baddeleyite-type titania (space group No. 14)
functional: PBE0
calculated energy gap: 4.48 eV
observed: TiO2 (anatase, I41/amd): band gap 3.23 eV